At the HSE12s level, orthorhombic copper cobalt tin selenide CuCoSnSe$_{4}$ in Imma (on the lattice of CuCoSnS4) shows a calculated energy gap of 0.66 eV. According to r²SCAN+D3(BJ), TaTi2Se4Te2 in P3m1 (-1% biaxial strain in the (0001) plane) has a calculated energy gap of 0.00 eV. According to LDA (VWN), trigonal titanium vanadium tin sulfide TiVSn$_{2}$S$_{8}$ in P$\bar{3}$m1 has a calculated energy gap of 0.00 eV. At the r²SCAN+rVV10 level, trigonal vanadium oxide V$_{2}$O in P$\bar{3}$m1 shows a calculated energy gap of 0.00 eV. According to DFT-PBEsol, double perovskite Sr$_{2}$CaIrO$_{6}$ (remark: not the ground state) has a calculated energy gap of 0.00 eV. According to HSE06+D3, C4H6O2Se2 in P-1 has a calculated energy gap of 2.88 eV. At the DFT-PBEsol level, Cu4Zn2SnGeSe8 in C2 (at 1 GPa) shows a calculated energy gap of 0.00 eV. According to r²SCANh, monoclinic Na$_{2}$HgSiSSe$_{3}$ in Cm (on the lattice of Ag2HgSiSSe3) has a calculated energy gap of 1.86 eV.